Calculated properties

Calculations on the tetragonal ordered Sr0.5Ca0.5CrO4(100) surface [No. 119] (thickness t = 3.7 Å) with DFT (r2SCAN) yield an electron affinity χ of 4.2 eV.
Calculations on the (001) surface of SrAg2Te2 [C2/c] (10.1 Å film) with DFT (LDA) yield an electron affinity χ of 3.3 eV.
Calculations on the monoclinic RbSbO2(001) surface [No. 15] (thickness t = 4.7 Å) with DFT-PBEsol yield an electron affinity χ of 2.0 eV.
With vdW-DF3-opt1, we obtain for the monoclinic barium platinum arsenide Ba2PtAs2(010) surface [No. 12] (thickness t = 4.3 Å) an electron affinity χ of 2.5 eV.
With DFT-PBEsol, we obtain for the monoclinic barium niobium oxide Ba2Nb2O7(110) surface [No. 12] (thickness t = 6.2 Å) an electron affinity χ of 2.1 eV.
With DFT (r2SCAN), we obtain for the (001) surface of BaTiO3 [P21/m] (6.3 Å film) an electron affinity χ of 1.1 eV. As measured, BaTiO3 (P4mm) has an electron affinity of 3.82 eV.
With MVS, we obtain for the rhombohedral cesium thallium oxide CsTlO2(11-20) surface [No. 166] (thickness t = 7.1 Å) an electron affinity χ of 1.9 eV.
With DFT (r2SCAN), we obtain for the (010) surface of Cd3SeTe2 [Cc] (20.2 Å film) an electron affinity χ of 4.2 eV.
With hybrid DFT (HSE06), we obtain for the tetragonal titanium molybdenum vanadium oxide TiMoVO6(100) surface [No. 102] (thickness t = 7.0 Å) (remark: doubtful: this k-mesh is coarse for a metal) an electron affinity χ of 5.2 eV.
With HSEsol, we obtain for the orthorhombic lithium zirconium oxide Li2ZrO3(100) surface [No. 65] (thickness t = 8.4 Å) an electron affinity χ of 1.1 eV.
Calculations on the hexagonal Al3PAs2(10-10) surface [No. 186] (thickness t = 6.9 Å) with hybrid DFT (HSE06) yield an electron affinity χ of 3.6 eV.
With hybrid DFT (HSE06), we obtain for the orthorhombic ordered GaAs0.5Sb0.5(110) surface [No. 31] (thickness t = 8.1 Å) an electron affinity χ of 3.9 eV.